DFT results

Compound; Space group; Case; Functional; Remark; Highest Γ-point phonon frequency [cm^-1]
Zn4In3Pd; No. 123; -; N12; without LO-TO splitting; 172
SrBi2S6; P-31m; +2% uniaxial strain along [1-100]; PBEsol; without LO-TO splitting; 288
LiK2Rb2F5; C2/m; -; PBEsol; without LO-TO splitting; 392
Cu3Au-type Ni3Mn; -; +2% strain along [110], no Poisson relaxation; r²SCAN; without LO-TO splitting; 289